| Compound | Space group | System | Method | Calculated band gap [eV] |
|---|---|---|---|---|
| SnPt3Te8 | No. 12 | - | hybrid DFT (HSE06) | 0.00 |
| Co4PtPd2Ni3 | No. 99 | at 5 GPa | hybrid DFT (HSE06) | 0.00 |
| Mn3Fe3Co2Ni2 | No. 99 | - | mBEEF | 0.00 |
| Ca2CdPBi | No. 36 | -0.75% uniaxial strain parallel to [100] | hybrid DFT (HSE06) | 0.78 |